DFT results

crystal & space group & system & method & remark & ⁷³Ge isotropic HF parameter a [MHz] & ⁷³Ge anisotropic hf coupling A_aniso (A∥ = A_iso + 2A_aniso) [MHz] \\
\hline
zinc-blende SiGe & F-43m & interstitial Co, an ordered alloy, charge 0, spin 3/2, about Td symmetry, nucleus: Ge with 4 Si at 2.40 to 2.41 Å, 4.86 Å from the atom with the most spin, mean of 4 alike & DD-PBE0 on HSE06 geometries & the isotropic part lacks core polarization & -9.13 & -0.16 \\
diamond-cubic Ge & - & complex formed by the H interstitial and the vacancy (H_{i}–V_{Ge}), at the measured lattice, charge -2, spin 1/2, about Cs symmetry, nucleus: Ge with 4 Ge at 2.46 to 2.52 Å, 4.47 Å from the atom with the most spin, mean of 2 alike & DFT-HSE06 & probably depends on the cell's size; sensitive to the k-mesh; the isotropic part lacks core polarization & -5.85 & -0.80 \\